Cd6TeS5 (P31m, no. 157)
functional: DFT (PBEsol)
volume: 26.2 Å³ per atom